DFT results

tetragonal Mn3O2Sb2Sr2 (space group I4/mmm), nonmagnetic calculation
functional: MS-PBEl
remark: doubtful: it includes the strain energy of another functional's geometry
total energy relative to the ferromagnetically initialized calculation: 1332 meV per Mn atom

monoclinic Na5NpO6 (space group C2/m), (100)-plane biaxial strain: +2.25%
functional: r²SCAN+D3(BJ)+SOC
remark: doubtful
directional harmonic mean hole mass ⟨1/mh*⟩⁻¹: 6.538 m_0

monoclinic Na2ScTe4Y (space group P2/m)
functional: r2SCAN meta-GGA
V/N: 30 Å3/atom

triclinic Al10As2GaInN10 (space group P1), +1% uniaxial deformation along [100]
functional: DFT (PBEsol)
electronic density of states near the Fermi level (within about 0.4 eV): 0.066 states/eV per atom
strain energy Es: 0.492 meV/atom
uniaxial normal stress (compression negative): 1.431 GPa

KCrF2Cl2 (space group P4/mmm)
functional: r2SCAN meta-GGA
remark: not the ground state; doubtful
me*: 0.88 m_0

cubic Au2GdMg (space group Fm-3m)
functional: LDA+U
electronic density of states near the Fermi level (within about 0.2 eV): 0.602 states/eV per atom
mean magnitude of the group velocity on the Fermi surface: 6.638 10⁵ m/s
spin polarisation in the vicinity of the Fermi level: 2.90 %
maximum site-projected spin moment: 6.938 μB

tetragonal MoNiTi2 (space group P4/mmm)
functional: DFT-LDA
V/N: 14 Å3/atom

triclinic C12H4F4Cl2Se2 (space group P-1)
functional: HSE06+D3
remark: doubtful
directional harmonic mean hole mass ⟨1/mh*⟩⁻¹: 1.052 m_0